DFT results

Compound	Case	Method	Remark	Shift of the highest occupied level from its position in the polar Pca2_1 film, using anion alignment [eV]	E_CBM − E_CBM(polar Pca21 film), aligned at the anions [eV]
polar orthorhombic (Pca21) HfO2 with Ce on 6.25% of the cation sites	clamped to the polar phase's (001) plane at 0% biaxial strain, in its own lowest orientation, one quasi-random Hf30Ce2O64 cell	HSE06 on r2SCAN+rVV10 geometries	not checked against measurements	0.00	0.00